We ran PBEsol on ScBiAl2O6 (space group R32) and found that its volume per atom is 10.1 A^3/atom.

When Cs2NaAuCl6 (space group I4/mmm) (+1.2% biaxial strain in the (110) plane) is calculated with MACE-MPA-0+D3(BJ) (machine-learned potential), the volume per atom is 30.8 A^3/atom.

We ran r2SCAN on InAlN2 (space group P-6m2) and found that its volume per atom is 12.6 A^3/atom.

We ran r2SCAN on Nb3WO8 (space group Cmmm) (+2% biaxial strain in the (010) plane) and found that its volume per atom is 12.0 A^3/atom.

We ran PBEsol on Sr2ZrSnO6 (space group Fm-3m) and found that its volume per atom is 13.7 A^3/atom.

We ran PBE+D3(BJ) on AgCuAs2Se2 (space group Pmn21) and found that its volume per atom is 23.4 A^3/atom.

When SnTiC2 (space group R-3m) (-3.6% biaxial strain in the (0001) plane) is calculated with PBEsol, the volume per atom is 11.0 A^3/atom.

We ran SevenNet-l3i5 (machine-learned potential) on Pd2GeAl (space group C222) and found that its volume per atom is 15.7 A^3/atom.